Calculated properties

Pt10SnPb intermetallic [Pmma] (m/n superlattice, m = 2, n = 2) was studied in DFT (r2SCAN), where its density equals 19.40 g/cm³, its mean distance to the nearest neighbour equals 2.804 Å, its lattice constant a equals 4.076 Å, its lattice constant b equals 3.982 Å, its lattice constant c equals 24.02 Å and its mean distance from Sn to its 12 nearest neighbours equals 2.825 Å.